When Mn3Si [P63/mmc] is calculated with r²SCAN (remark: not the ground state; doubtful), the bulk elastic modulus is 132 GPa. We ran PBEsol on Fe2In3Ru [P4/mmm] and found that its bulk elastic modulus is 123 GPa. We ran r²SCAN on Sc4PS3 [Pm-3m] and found that its bulk elastic modulus is 106 GPa. When CuAgGeSeTe2 [P21] is calculated with PBEsol, the bulk elastic modulus is 55 GPa. When Si6Ta2W [C222] is calculated with PET-MAD-S 1.6 (machine-learned potential), the bulk elastic modulus is 178 GPa. We ran PBEsol on SnTe4Tl2Zn2 [C2/m] and found that its bulk elastic modulus is 28 GPa. We ran PBEsol on AlAuTe4Zn2 [I-42m] and found that its bulk elastic modulus is 53 GPa. We ran PBEsol on Al2Zr2Zn [I4/mmm] and found that its bulk elastic modulus is 107 GPa. When WV3C4 [Pmm2] is calculated with PBEsol, the bulk elastic modulus is 321 GPa. We ran PET-MAD-S 1.6+D3(BJ) (machine-learned potential) on ClIrTe [P3m1] and found that its bulk elastic modulus is 42 GPa. When AgS4ScSn [Imma] is calculated with PBEsol, the bulk elastic modulus is 74 GPa. We ran PBEsol on Au4ScZn3 [P4/mmm] and found that its bulk elastic modulus is 131 GPa.